Ruddlesden-Popper Ba$_2$ZrO$_4$ / HSE / calculated E$_{gap}$: 4.6 eV